According to HSE06, a Si atom (bonded to 2 O at 1.57 to 1.61 Å, 1 H at 1.67 Å and 1 N at 1.68 Å; bonded to the added H; 1.5 Å into the amorphous SiO2 from the interface at the Si face (0001) of 4H-SiC) at an O vacancy with added H (charge +1; 0.8 Å into the amorphous SiO2 from the interface at the Si face (0001) of 4H-SiC) in a stack of nitrided SiO2/4H-SiC (polar faces) (remark: one small model of the interface; a lower structure may be missing) has a silicon partial atomic charge (IAO scheme, ground state) of 1.62 e.
At the HSE06 level, a Si atom (bonded to 5 O at 1.69 to 1.79 Å; bonded to the added O; 2.1 Å into the amorphous SiO2 from the interface) at interstitial O (charge -2; 1.6 Å into the amorphous SiO2 from the interface) in a stack of amorphous SiO2/amorphous InGaZnO4 heterostructure (remark: one small model of the interface; includes a wider rearrangement of the stack; atoms move off their sites) shows a silicon partial atomic charge (IAO scheme, ground state) of 1.72 e.